First-principles data

| Compound | System | Theory | Remark | q_F (IAO, ground state) [e] |
|---|---|---|---|---|
| In₀.₅Ga₀.₅As(110) with an overlayer of Al₂O₃ | added F atom (bonded to 1 As at 1.89 Å and 1 Ga at 1.97 Å with an angle of 145°; 1.0 Å into the In0.5Ga0.5As from the interface) at an As dangling bond (backed by two Ga and one In) with added F (charge 0; 0.9 Å into the In0.5Ga0.5As from the interface) in a stack | HSE06 | one small model of the interface; the alloy is an ordered stand-in | -0.44 |